First-principles data

Calculations on Cd3ZnS3Se (Cm, no. 8) with optB88-vdW yield a directional harmonic mean hole mass ⟨1/m_h*⟩⁻¹ of 0.306 m0.

With MS0, we obtain for Na3Ba2SrAsSb2 (Amm2, no. 38) a directional harmonic mean hole mass ⟨1/m_h*⟩⁻¹ of 0.317 m0 and an excess enthalpy over a mechanical mixture of P-62m Na3Ba3AsSb2 and P-62m Na3Sr3AsSb2 of 1.336 meV/atom.

Calculations on Rb2KAg3C6 (C2/m, no. 12) with TM yield a directional harmonic mean hole mass ⟨1/m_h*⟩⁻¹ of 1.019 m0 and an excess enthalpy over a mechanical mixture of P4/mmm KAgC2 and P4/mmm RbAgC2 of 2.849 meV/atom.

Calculations on BeAg2SiTe4 (I-4, no. 82) with r2SCAN yield a directional harmonic mean hole mass ⟨1/m_h*⟩⁻¹ of 0.270 m0 and a median of the optical transition energies of 4.192 eV.

With WC, we obtain for Ca2Zn2S3O (Pmm2) a directional harmonic mean hole mass ⟨1/m_h*⟩⁻¹ of 0.460 m0.

Calculations on Sr8SiGe3O16 (P1, no. 1) with r2SCAN (remark: doubtful) yield a directional harmonic mean hole mass ⟨1/m_h*⟩⁻¹ of 8.444 m0.

With AM05, we obtain for MgZnPb4Sn2Se4S4 (Pm, no. 6) a directional harmonic mean hole mass ⟨1/m_h*⟩⁻¹ of 0.185 m0.

With vdW-DF-C09, we obtain for Na4Li4HfSnO8 (P-1, no. 2) (remark: doubtful) a directional harmonic mean hole mass ⟨1/m_h*⟩⁻¹ of 1.436 m0.